Within DFT (r2SCAN), β-silver carbonate(10-11) surface (remark: perhaps lowered by a distortion) is found to have a γ_surf of 0.4 J/m2.

In31RhTe16S32(001) surface in Cm, no. 8 was studied in DFT (r2SCAN) (remark: may be polar), where its γ_surf equals 0.5 J/m2.

PrZnAl in C2/m, no. 12 was studied in DFT (r2SCAN) (remark: 4f moments left out), where its total magnetic moment per atom equals 0.0 μB/atom.

The (131) surface of Zr6C5 in C2/m was studied in DFT (r2SCAN), where its workfunction equals 3.4 eV.

Within DFT (r2SCAN), Ti8Mo2Os in C2/m, no. 12 is found to have a total magnetic moment per atom of 0.0 μB/atom.

Within r²SCAN+rVV10, Pr2NBr2Cl in Ibam, no. 72 is found to have a ρ of 5.40 g cm⁻³ and a decomposition energy ΔEd (compound minus competing phases) of -25 meV/atom.

Within DFT (r2SCAN), Ta2Ru3 in I4/mmm, no. 139 is found to have a ΔHf of -0.3 eV per atom.

Within r²SCAN+rVV10, PtAu2Sn4 in C2/m, no. 12 is found to have a volume of 23 Å³ per atom.

Within hybrid DFT (HSE06), Cd5Te4S in R3m, no. 160 is found to have a calculated electronic band gap of 1.1 eV.

MgPd6Al8(11-23) surface in R-3, no. 148 was studied in DFT (r2SCAN), where its γ_surf equals 1.3 J/m2.

A neutral Cd vacancy in Cd2Zn3S5 in R3m was studied in r²SCAN+rVV10, where its net magnetic moment of the vacancy supercell relative to the pristine supercell equals 0.00 μ_B.

Within hybrid DFT (HSE06), Cu4HfTe4 in I-42m, no. 121 is found to have a calculated lowest direct bandgap of 2.25 eV and a calculated electronic band gap Eg with SOC included of 1.87 eV.

Bi3WO7 in C2 was studied in DFT (r2SCAN), where its ΔHf equals -1.6 eV per atom.

chalcopyrite MgSnAs2 was studied in r²SCAN+rVV10, where its ρ equals 4.44 g cm⁻³, its decomposition energy ΔEd (compound minus competing phases) equals -24 meV/atom and its cohesive energy equals 3.25 eV per atom.

Ba2AgO2Cl2 in I4/mmm was studied in r²SCAN+rVV10, where its rigidity modulus equals 32 GPa and its Young's modulus of elasticity equals 82 GPa.

ZrTiAl(10-10) surface in P63/mmc, no. 194 was studied in DFT (r2SCAN), where its γ_surf equals 2.0 J/m2.

Zr7MoO16 in P1, no. 1 was studied in hybrid DFT (HSE06), where its calculated electronic band gap equals 3.0 eV.

The (100) surface of B20 RhGe in P213 was studied in DFT (r2SCAN), where its workfunction equals 4.6 eV.

A potassium atom occupying a radium lattice site (K_Ra) in Ra3Te2O9 in P63/mmc, no. 194 was studied in r²SCAN, against HSE06's band edges, where its deepest defect energy level (above the VBM or below the CBM, whichever is closer) equals 0.93 eV and its dopant acceptor ionization energy EA − EV equals 0.93 eV.

Within hybrid DFT (HSE06), Y2CSe in P63/mmc, no. 194 is found to have a calculated electronic band gap of 0.5 eV.

Within r²SCAN+rVV10, Er4PdHg in F-43m, no. 216 is found to have a ΔHf of -0.6 eV per atom.

The (111) facet of AlAsO3 (aluminum arsenite) in Pnma, no. 62 was studied in HSE06, as a correction to r²SCAN+rVV10 (remark: from the mean of two faces 0.8 eV apart), where its HSE06-calculated ionization energy (IE) equals 6.26 eV and its hybrid-functional (HSE06) electron affinity at the most stable facet equals 1.37 eV.

ErWB4 in Pbam, no. 55 was studied in hybrid DFT (HSE06) (remark: 4f levels left out), where its calculated lowest direct bandgap equals 0.56 eV and its calculated electronic band gap Eg with SOC included equals 0.44 eV.

Li4Sn3Se8(11-2) surface in C2/m, no. 12 was studied in DFT (r2SCAN) (remark: perhaps lowered by a distortion), where its γ_surf equals 0.3 J/m2.